DFT results

r2SCAN meta-GGA run on orthorhombic Au10Ag2Sr (Fmmm, No. 69) finished: volume per atom = 19.3 Å³ per atom
r2SCAN meta-GGA run on hexagonal Sn2CoZr6 (P-62m, No. 189) finished: volume per atom = 21.4 Å³ per atom